At the r²SCAN level, Al incorporated on the Ge sublattice (next to 4 Ge) in Ge₃Sn in P4̄m2 (with 8.33% aluminum) shows an a-axis length of 4.176 Å, a c of 5.924 Å, an average distance from the impurity site to the 4 nearest atoms of 2.479 Å and a relative variation of the volume per atom of 0.274 %. According to SevenNet-l3i5 (machine-learned potential), SnSi3O8 in Immm has a V/N of 9.1 A^3/atom.